Calculated properties

Within scalar-relativistic PBE0, a two-atom system of uncharged In and Pb in free space (state: lowest found, energy reference: free atoms) (remark: not checked against measurements; lacks spin-orbit coupling, which matters here) is found to have a V(r = 2 Å) of 3.880 eV, a V(r = 2.2 Å) of 0.719 eV, a V(r = 2.4 Å) of -0.958 eV and a V(r = 2.6 Å) of -1.687 eV.
Within rev-vdW-DF2 on r2SCAN+rVV10 geometries, one Kr atom in hydrogenated amorphous silicon carbonitride (a-SiCN:H, 39 at.% H, Si₃₆N₂₂C₂₈H₅₄ cell) (most favorable site in one cell, center to nearest glass atom 2.71 Å before insertion, shortest contact after insertion 2.75 Å for Kr–H) (remark: not checked against measurements; the glass is a bond-switching model) is found to have a ΔE_sol (free gas → dissolved state, negative if exothermic) of -0.23 eV.
Within rev-vdW-DF2//PBE0-D3(BJ), the gas-phase reaction Al(dmap)I2 → Al(CH3N(CH2)CH2CH(CH3)O)I + HI (dmap: 1-dimethylamino-2-propoxide) (remark: the same calculation in ωB97M-V missed its lab check on main-group barriers; the saddle lies below the separated products; a bond opens before this saddle, over an unknown barrier) is found to have a one-step enthalpy of activation, 298 K of 241.2 kJ/mol.
the reaction Ru(CH3)Cp(CO)* → RuCp(CO)* + CH3* on Ru(0001) was studied in harmonic transition-state theory on optB88-vdW//rev-vdW-DF2 (remark: the same calculation in rev-vdW-DF2 missed its lab check on barriers), where its log10(k1/s⁻¹), forward step, T = 200 °C equals 12.8, its log10(k1/s⁻¹), forward step, T = 300 °C equals 12.9, its log10(k1/s⁻¹), forward step, T = 400 °C equals 12.9 and its log10 of the reverse reaction rate per site in s⁻¹ at unit coverages and 300 °C equals 5.5.
Within scalar-relativistic r2SCAN, a two-atom system of uncharged Zn and Ag in free space (lowest state found, a positive value means Ag is the positive end of the dipole) is found to have a dipole moment function μ(R) at R = 1.3 Å of -0.38 D, a dipole moment function μ(R) at R = 1.4 Å of -0.37 D, a dipole moment function μ(R) at R = 1.5 Å of -0.37 D, a dipole moment function μ(R) at R = 1.6 Å of -0.36 D, a dipole moment function μ(R) at R = 1.8 Å of -0.33 D and a dipole moment function μ(R) at R = 2 Å of -0.33 D.
Within PBEsol on rescaled r2SCAN geometries, a freestanding 1.24 nm thick membrane with (111) surface orientation, made of cubic Cu (#225) (6-monolayer film, J ∥ [12̄1], 300 K) (remark: not checked against measurements) is found to have a ballistic-limit G/W of 18.1 G₀/nm, a Sharvin conductance per unit cross section GSh/A of 1.14 ×10¹⁵ S/m², a bulk-normalized ballistic conductance per area of 1.00 and an electrical conductivity normalized to the bulk value for the same constant relaxation time of 0.984.
An In atom (bonded to 5 O; 3.85 Å from the defect) at an O vacancy holding one H (charge +1; as H on metal; the missing O was bonded to 1 In, 1 Ga and 1 Zn; nearest metals Ga at 1.8 Å, Zn at 2.0 Å, In at 2.5 Å, Zn at 3.3 Å and In at 3.8 Å) in amorphous In-Ga-Zn-O (In:Ga:Zn = 5:1:6) was studied in r2SCAN (remark: not checked against measurements; a learned potential made the glass; without the cell's charged background, about 0.2 eV higher per unit of positive charge; with the core hole its sign may differ), where its In 1s binding energy shift without final-state effects, relative to the In average in the defect-free film equals 0.27 eV and its initial-state chemical shift of the In 1s XPS binding energy from the same atom's defect-free value equals 0.01 eV.
an isolated pair of neutral Al and Ga atoms (lowest electronic state found) was studied in scalar-relativistic r2SCAN, where its energy of the next electron configuration found above the lowest at 0.2 Å separation equals 0.62 eV, its energy of the next electron configuration found above the lowest at 0.7 Å separation equals 0.20 eV, its energy of the next electron configuration found above the lowest at 0.8 Å separation equals 0.49 eV, its energy of the next electron configuration found above the lowest at 0.9 Å separation equals 0.56 eV, its energy of the next electron configuration found above the lowest at 1 Å separation equals 0.24 eV and its energy of the next electron configuration found above the lowest at 1.1 Å separation equals 0.04 eV.
Within ωB97X-D3(BJ), the TS of the ligand exchange Ti(CH₃)Cl₃(g) + SiH₂Cl₂(g) → TiCl₄(g) + SiH₂ClCH₃(g) (reaction path with spin multiplicity 1) is found to have a d(Si–C) of the forming bond of 2.07 Å and a Mayer bond order of the incipient Si···C bond of 0.69.
the gas-phase reaction Mo(N(CH3)2)4 + cyclo[CH2SiH2CH2SiH2] → Mo(CH2SiH2CH2SiH2N(CH3)2)(N(CH3)2)3 (second reactant: a molecular model of a carbosilane ring of two Si; surface modeled: a low-k organosilicate) was studied in ωB97M-V//ωB97X-D3(BJ) (remark: not checked against measurements; another of the model's groups binds in the highest saddle, which may lie too low), where its enthalpy of the singlet transition state relative to the separated reactants at 298 K equals 47.5 kJ/mol.
non-polar orthorhombic (Pbcn) Hf0.5Zr0.5O2 (clamped to the polar phase's (001) plane at -1% biaxial strain, in its own lowest orientation, one quasi-random Hf16Zr16O64 cell) was studied in LDA (remark: not checked against measurements), where its energy relative to the polar orthorhombic Pca2_1 film equals 133.8 meV per formula unit.
Within r2SCAN+rVV10//rev-vdW-DF2, the reaction TaH2(Cp)* → TaH2* + (Cp)* on N-terminated ε-TaN(10-11) (remark: the same calculation in rev-vdW-DF2 missed its lab check; a much lower path may exist; DFT didn't follow the whole path) is found to have a forward activation barrier from the adsorbed reactant of 1.73 eV.
Within ωB97M-V without VV10//ωB97X-D3(BJ), gaseous InMe3(NH3) (name: amminetrimethylindium) (remark: not checked against measurements) is found to have an average static electronic dipole polarizability of 13.7 Å³.
Within DD-RSH-CAM, Clᵢ in ferroelectric LiTaO₃ (#161) is found to have a nearest-neighbour distance dNN of Cl (neighbour: O), charge +5 of 1.52 Å and a nearest-neighbour distance dNN of Cl (neighbour: Li), charge -1 of 2.11 Å.
Within r2SCAN, Ge_Ti in tetragonal Ti₂N (#136) (element-rich limits at μi = μi(pure element) or where a vacancy formation energy reaches zero, other compounds neglected) (remark: not checked against measurements) is found to have a defect formation energy of dissolved Ge, Ti-rich chemical potentials, bulk Ge reference of 3.83 eV and a defect formation energy of dissolved Ge, N-rich chemical potentials, bulk Ge reference of 1.63 eV.
Within B3LYP-D4/C-PCM with no outer waters, C₆H₆O₂(aq) (singlet, protonated at phenolic O ×2; ligand, in any protonation state: catecholate) is found to have a highest normal-mode frequency (harmonic) of 3773 cm^-1.
Within r2SCAN with HSE06 band edges + a hydrogenic model with r2SCAN's band mass, Hf_Ga in rhombohedral ZnInGaO₄ (#160) (remark: spin-orbit coupling matters here, and is left out; less sure for a partly filled d or f shell; the host's gap may be too narrow; this method missed its lab check) is found to have a trap level Et − Ev (+1/0) of 3.00 eV and a trap depth Ec − Et (+1/0) of 0.03 eV.
Ga on Si's site next to Se on Si's site in diamond cubic Si (Fd-3m) (charge +1, atom: Si with 3 Si at 2.35 to 2.36 Å and 1 Se at 2.46 Å, 2.5 Å from the defect) was studied in r2SCAN ΔSCF (remark: such values missed their lab check; one k-point can split like atoms by about 0.3 eV; the frozen core may make Si's shifts 10 to 20% too large), where its ΔBE(Si 2p) vs. defect-free bulk equals 1.16 eV, its Si 2p initial-state CLS vs. defect-free bulk equals 1.20 eV and its ΔEB(Si 2p) due to final-state effects (vs. the pristine host) equals -0.04 eV.
Within r2SCAN, monoclinic (P21/c) Hf0.5Zr0.5O2 with La on 6.25% of the cation sites and compensating vacancies on 1.56% of the O sites (clamped to the polar phase's (001) plane at +2% biaxial strain, in its own lowest orientation, one quasi-random Hf15Zr15La2O63 cell) (remark: not checked against measurements) is found to have a tr(ε^S)/3 (static, relative) of 20.0, a strain-clamped static permittivity along the film normal, with both the long axis and the twofold axis in the plane of the film of 22.9, an average high-frequency dielectric constant ε∞ of 4.66, a minimum principal value of the static relative permittivity tensor at fixed strain of 17.0, an intermediate principal static dielectric constant at constant strain of 20.2 and a highest principal static k value at fixed strain of 22.9.
Within HSE06 on r2SCAN geometries, an O atom (bonded to 2 Ga and 1 Zn; 2.70 Å from the defect) at an O vacancy (charge +2; the missing O was bonded to 1 In and 2 Ga; nearest metals In at 1.8 Å, Ga at 2.1 Å, Ga at 2.9 Å, Zn at 3.2 Å and Ga at 3.3 Å) in amorphous In-Ga-Zn-O (In:Ga:Zn = 1:2:1) (remark: such values missed their lab check; a learned potential made the glass) is found to have a C_Q(¹⁷O) of 5.49 MHz.
[Fe(OH)₂(H₂O)₄]⁺ dissolved in water (distorted octahedral, sextet) was studied in B3LYP-D4/C-PCM with no outer waters, where its highest normal-mode frequency (harmonic) equals 3826 cm^-1.
Within r2SCAN+rVV10, HF/diamond(100)-2×1 (bare, symmetric dimers) (undissociated, 0.99 molecules/nm²) (remark: this method missed its lab check; a lower magnetic state wasn't used) is found to have an adsorption energy E_ads (negative = exothermic) of -0.22 eV.
the solution-phase reaction H₂O + SiH₂(OH)(GeH₃) → SiH₂(OH)₂ + GeH₄ (solvent: water) (1 mol dm⁻³ in pure water, undissociated forms, no explicit solvent) was studied in ωB97M-V/SMD//B3LYP-D4 (remark: checked against only a few measurements), where its ΔG_rxn at 25 °C equals -102.4 kJ/mol and its reaction energy (electronic, no ZPE or thermal corrections) equals -87.8 kJ/mol.
Within HSE06 (partly with r2SCAN force constants) + T-matrix and Boltzmann transport, Ca on Hf's site in monoclinic HfO2 (P21/c) (charge -2, no free-carrier scattering, 1e20 defects/cm³) (remark: the same calculation in r2SCAN missed its lab check on dopants that give free carriers; the host's anharmonic force constants fit less well than usual) is found to have an average inverse relaxation time for phonon-defect scattering at 1.5 THz (mass term only) of 0.61 ns⁻¹, an average inverse relaxation time for phonon-defect scattering at 2 THz (mass term only) of 1.9 ns⁻¹, an average inverse relaxation time for phonon-defect scattering at 3 THz (mass term only) of 11 ns⁻¹, an average inverse relaxation time for phonon-defect scattering at 4 THz (mass term only) of 36 ns⁻¹, an average inverse relaxation time for phonon-defect scattering at 6 THz (mass term only) of 49 ns⁻¹ and an average inverse relaxation time for phonon-defect scattering at 8 THz (mass term only) of 23 ns⁻¹.